Simulation summary

At the SOGGA11 level, wurtzite MgSe (P63mc) (+2.4% biaxial strain in the (10-10) plane) shows an energy relative to the unstrained cell of 4.909 meV/atom and a mean in-plane stress, positive in tension of 1.254 GPa. According to rigid-ion Morse (force field), MgSiO₃ post-perovskite (Cmcm) (+2.25% shear strain between [010] and [100]) has an energy relative to the unstrained cell of 0.486 meV/atom and a shear stress of 0.797 GPa. According to r²SCAN, α-PbO₂ (Pbcn) (+3.6% shear strain between [001] and [100]) has an energy relative to the unstrained cell of 3.007 meV/atom and a shear stress of 1.952 GPa. According to GFN1-xTB (tight binding), InAl₃P₂As₂ (P4̄m2) (+2% uniaxial strain along [110], other dimensions held) has an energy relative to the unstrained cell of 2.497 meV/atom and a uniaxial stress, positive in tension of 1.749 GPa.